| crystal | symmetry | system | method | result |
|---|---|---|---|---|
| La5Ga2Sn | I4/mcm | 119Sn Mössbauer spectrum | DFT-r2SCAN | Sn IS vs. CaSnO3 or SnO2 1.80 mm/s; Mössbauer quadrupole splitting of tin 0.28 mm/s; electric field gradient V_zz at Sn -3.42 ×10²¹ V/m²; EFG asymmetry parameter η at the Sn site 0.00 |
| scandium tin carbide Sc6Sn2C | Fm-3m, no. 225 | Sn-119 Mossbauer data | DFT-r2SCAN | Sn IS vs. CaSnO3 or SnO2 1.58 mm/s; Mössbauer quadrupole splitting of tin 0.00 mm/s |
| Y3Rh2Sn3 intermetallic | P-62m, no. 189 | Sn-119 Mossbauer data | DFT-r2SCAN | Sn IS vs. CaSnO3 or SnO2 1.97 mm/s; Mössbauer quadrupole splitting of tin 1.30 mm/s; electric field gradient V_zz at Sn -15.6 ×10²¹ V/m²; EFG asymmetry parameter η at the Sn site 0.08 |
| K3LiPb2Sn2 intermetallic | Cmcm, no. 63 | Sn-119 Mossbauer data | DFT-r2SCAN | Sn IS vs. CaSnO3 or SnO2 2.35 mm/s; Mössbauer quadrupole splitting of tin -0.56 mm/s; electric field gradient V_zz at Sn 6.36 ×10²¹ V/m²; EFG asymmetry parameter η at the Sn site 0.61 |
| La2Pt6Sn | C2/m | 119Sn Mössbauer spectrum | DFT-r2SCAN | Sn IS vs. CaSnO3 or SnO2 1.38 mm/s; Mössbauer quadrupole splitting of tin 0.88 mm/s; electric field gradient V_zz at Sn -10.6 ×10²¹ V/m²; EFG asymmetry parameter η at the Sn site 0.14 |
| strontium tin selenide SrSnSe2 | P4/mmm, no. 123 | Sn-119 Mossbauer data | r²SCAN+rVV10 | Sn IS vs. CaSnO3 or SnO2 3.74 mm/s; Mössbauer quadrupole splitting of tin 0.01 mm/s; electric field gradient V_zz at Sn -0.14 ×10²¹ V/m²; EFG asymmetry parameter η at the Sn site 0.00 |
| NiSnF6·6H2O | R-3, no. 148 | Sn-119 Mossbauer data | r²SCAN+rVV10 | Sn IS vs. CaSnO3 or SnO2 -0.28 mm/s; Mössbauer quadrupole splitting of tin -0.01 mm/s; electric field gradient V_zz at Sn 0.117 ×10²¹ V/m²; EFG asymmetry parameter η at the Sn site 0.00 |
| La9In2Sn intermetallic | P4/mmm, no. 123 | Sn-119 Mossbauer data | DFT-r2SCAN | Sn IS vs. CaSnO3 or SnO2 1.78 mm/s; Mössbauer quadrupole splitting of tin -0.01 mm/s |
| Rb2SnTe2Se | P-1, no. 2 | Sn-119 Mossbauer data | r²SCAN+rVV10 | Sn IS vs. CaSnO3 or SnO2 1.65 mm/s; Mössbauer quadrupole splitting of tin 1.04 mm/s; electric field gradient V_zz at Sn -11.2 ×10²¹ V/m²; EFG asymmetry parameter η at the Sn site 0.90 |
| zinc tin antimonide Zn2SnSb3 | Cc, no. 9 | Sn-119 Mossbauer data | r²SCAN+rVV10 | Sn IS vs. CaSnO3 or SnO2 2.00 mm/s; Mössbauer quadrupole splitting of tin 0.29 mm/s; electric field gradient V_zz at Sn -3.02 ×10²¹ V/m²; EFG asymmetry parameter η at the Sn site 0.95 |
| Mg2ZnSn intermetallic | P4/mmm, no. 123 | Sn-119 Mossbauer data | DFT-r2SCAN | Sn IS vs. CaSnO3 or SnO2 2.11 mm/s; Mössbauer quadrupole splitting of tin 0.88 mm/s; electric field gradient V_zz at Sn -10.6 ×10²¹ V/m²; EFG asymmetry parameter η at the Sn site 0.00 |
| palladium tin arsenide Pd5SnAs | P4/mmm, no. 123 | Sn-119 Mossbauer data | DFT-r2SCAN | Sn IS vs. CaSnO3 or SnO2 1.56 mm/s; Mössbauer quadrupole splitting of tin -0.04 mm/s; electric field gradient V_zz at Sn 0.46 ×10²¹ V/m²; EFG asymmetry parameter η at the Sn site 0.00 |
| Ni2Zn3Sn2 intermetallic | P63/mmc, no. 194 | Sn-119 Mossbauer data | DFT-r2SCAN | Sn IS vs. CaSnO3 or SnO2 1.76 mm/s; Mössbauer quadrupole splitting of tin 0.03 mm/s |
| BaCaAu4Sn2 | R-3m | 119Sn Mössbauer spectrum | DFT-r2SCAN | Sn IS vs. CaSnO3 or SnO2 2.25 mm/s; Mössbauer quadrupole splitting of tin 0.17 mm/s; electric field gradient V_zz at Sn -2.00 ×10²¹ V/m²; EFG asymmetry parameter η at the Sn site 0.00 |
| Ta4SnC2As | P-6m2 | 119Sn Mössbauer spectrum | DFT-r2SCAN | Sn IS vs. CaSnO3 or SnO2 1.90 mm/s; Mössbauer quadrupole splitting of tin 1.90 mm/s; electric field gradient V_zz at Sn -22.9 ×10²¹ V/m²; EFG asymmetry parameter η at the Sn site 0.00 |
| magnesium tin molybdenum oxide MgSnMoO6 | P42nm, no. 102 | Sn-119 Mossbauer data | DFT-r2SCAN | Sn IS vs. CaSnO3 or SnO2 0.06 mm/s; Mössbauer quadrupole splitting of tin 0.25 mm/s; electric field gradient V_zz at Sn -2.91 ×10²¹ V/m²; EFG asymmetry parameter η at the Sn site 0.42 |